Simulation summary

Pca2₁ Hf0.5Zr0.5O2 with Mg on 3.12% and W on 3.12% of the cation sites, stress-free boundary conditions, one quasirandom Hf15Zr15MgWO64 simulation cell, whole-cell polarization switching that swaps polar and spacer layers; r2SCAN+rVV10 (remark: not checked against measurements; another path to the same state is lower); transition-state energy for polarization switching, relative to the initial polar state 77.0 meV per formula unit
baddeleyite-type HfO2, defect pair of a substitutional Ti impurity at the Hf site and a N interstitial, total magnetization (μB): 0 for q = +3, 1 for q = +2, metastable minimum for q = +2; HISS (remark: it has rearranged away from the named sites; the host also self-traps holes; such barriers missed their lab check, and real ones can be far lower); classical barrier for hole capture at charge state +2 (configuration-coordinate diagram) 1.26 eV; Marcus barrier for valence-band hole capture by the +2 charge state 1.05 eV
V_O with added S near the a-HfO2/a-SiO2 interface, distance from interface 1 into the amorphous HfO2: 1.2 Å; HISS (remark: one site in one model; a nearby site is lower; a lower state of another sort isn't counted; a lower structure may be missing; includes a wider rearrangement of the stack; not checked against measurements); E_b(S) at constant q = +2 (vs. free S atom, E_b > 0 means bound) 2.39 eV; dissociation energy for release of a free S atom, E_F at midgap of a-HfO2 3.61 eV
MeCpPtMe3/Mo(110) (clean surface), undissociated, 0.89 molecules/nm²; r2SCAN+rVV10 (remark: partly dissociated, with a bond stretched by over 18%); largest change in platinum-carbon bond length on adsorption 2.332 Å; largest C-C bond length change upon adsorption 0.105 Å; largest change in carbon-hydrogen bond length on adsorption 0.064 Å